Simulation summary

Task: estimate the PET-OMat-S (machine-learned potential) result for Y2SnC in P63/mmc.
Answer: bulk elastic modulus 73 GPa

Task: estimate the PBEsol result for orthorhombic AgBiSb$_{2}$Te$_{4}$ in Pmmm (remark: doubtful).
Answer: electronic density of states near the Fermi level (within about 0.4 eV) 0.489 states/eV per atom

Task: estimate the PBEsol result for La3POS2 in C2/m.
Answer: volume 26.2 Å³/atom

Q: What does MACE-MPA-0 (machine-learned potential) give for tetragonal Nb$_{3}$Al$_{2}$ in P4/mbm (at p = 10 GPa)?
A: The volume is 16.4 Å³/atom.

Q: What does optPBE-vdW give for tetragonal tantalum arsenide in I4$_{1}$md?
A: The volume is 17.9 Å³/atom.

Q: What does PBEsol give for ZnRhSi2 in Pmmn?
A: The theoretical density is 6.502 g/cm^3, the average distance from each atom to its closest neighbor is 2.442 Å, the a is 3.527 Å, the b is 3.556 Å, the lattice parameter c is 9.141 Å and the mean bond length between the Zn site and its 13 nearest neighbours is 2.875 Å.

Q: What does PBEsol give for orthorhombic Ag$_{4}$Co in Ibam?
A: The electronic density of states near the Fermi level (within about 0.2 eV) is 0.720 states/eV per atom, the spin polarization near the Fermi level is -58.66 % and the maximum local spin moment is 1.652 Bohr magnetons.

Q: What does PET-OMat-S (machine-learned potential) give for orthorhombic TaPt$_{2}$ in Immm?
A: The Voigt–Reuss–Hill shear modulus is 108.0 GPa, the polycrystalline Young's modulus (Hill) is 282.8 GPa, the Hill-averaged Poisson ratio is 0.309, the longitudinal wave velocity of the polycrystalline aggregate is 4.455 km/s, the speed of sound (shear waves, polycrystal) is 2.344 km/s and the θ$_{D}$ from elastic constants is 309.2 K.

Q: What does r2SCAN give for tetragonal AuLi$_{8}$ in I4/mmm?
A: The E$_{form}$ is -0.18 eV per atom.

Q: What does r2SCAN+rVV10 give for hexagonal MoReTe$_{4}$ in P$\bar{6}$m2 (remark: doubtful: two programs disagree under rev-vdW-DF2)?
A: The E$_{form}$ is -0.06 eV per atom.

Task: estimate the HSE06+D3(BJ) result for triclinic C$_{46}$H$_{54}$Si$_{2}$ in P$\bar{1}$ (at p = 2 GPa).
Answer: electron effective mass m* 2.52 m_0

Q: What does rMS-RPBEl give for monoclinic HfTi$_{2}$Zn$_{2}$Al$_{2}$ in C2/m (under biaxial strain of +0.75% in the (001) plane)?
A: The calculated electronic band gap is 0.00 eV.

Q: What does LDA give for RbMnBiCl6 in P312?
A: The maximum local spin moment is 4.231 Bohr magnetons, the magnetocrystalline anisotropy energy (positive for an easy axis) is 0.032 meV atom⁻¹, the MAE density (easy axis if positive) is 0.176 MJ/m³ and the M$_{orb}$ for the most magnetic atomic species is 0.007 Bohr magnetons.

Task: estimate the PBEsol result for YSc2GaC in P4/mmm (on the lattice of YSc2AlC).
Answer: C33 211.9 GPa, C44 65.22 GPa, Hill-averaged Poisson ratio 0.172, longitudinal wave velocity of the polycrystalline aggregate 6.570 km/s, speed of sound (shear waves, polycrystal) 4.137 km/s and θ$_{D}$ from elastic constants 504.2 K

Task: estimate the HISS result for cubic NiAg$_{7}$ in Fm$\bar{3}$m.
Answer: electronic density of states near the Fermi level (within about 0.4 eV) 0.234 states/eV per atom

Task: estimate the PBEsol result for monoclinic CrFe$_{3}$N$_{4}$ in Pc.
Answer: magnetic moment per atom 0.10 Bohr magnetons per atom

Task: estimate the PBEsol+SOC result for tetragonal ordered AgAl$_{0.5}$Ga$_{0.5}$Se$_{2}$ in I$\bar{4}$.
Answer: hole effective mass m$_{h}$* harmonically averaged over directions 0.289 m_0

Task: estimate the PBEsol result for trigonal PtAg$_{2}$CuAl$_{4}$ in P3m1.
Answer: volume 15.7 Å³/atom

Q: What does r2SCAN+rVV10 give for Ge2SeTe in R3m (R3m order with 40% unlike pairs)?
A: The volume is 26.8 Å³/atom.

Q: What does PBEsol give for hexagonal YRh$_{2}$Zn$_{3}$ in P6/mmm?
A: The bulk elastic modulus is 135 GPa.

Q: What does r2SCAN give for rhombohedral ordered In$_{0.5}$Ga$_{2.5}$BSb$_{4}$ in R3m?
A: The theoretical density is 5.626 g/cm^3, the average distance from each atom to its closest neighbor is 2.531 Å, the a is 4.224 Å, the lattice parameter c is 83.61 Å and the average distance from the Sb site to the atoms in its nearest-neighbour shell is 2.596 Å.

Task: estimate the PET-MAD-S 1.6 (machine-learned potential) result for orthorhombic BaCaZnS$_{3}$ in Cmcm.
Answer: minimum optical phonon frequency ω$_{min}$ at the Γ point (imaginary modes negative) 50.35 cm-1

Q: What does PET-MAD-S 1.6 (machine-learned potential) give for trigonal Sn$_{3}$SSe$_{3}$Te$_{2}$ in P3m1 (P3m1 ordering, 0% unlike pairs) (remark: doubtful: it includes the strain energy of another functional's geometry)?
A: The E$_{form}$ is -0.29 eV per atom.

Task: estimate the HSE06 result for cubic Ca$_{6}$SnSiNF in F$\bar{4}$3m.
Answer: calculated smallest valence-to-conduction band gap at the same k-point 0.649 eV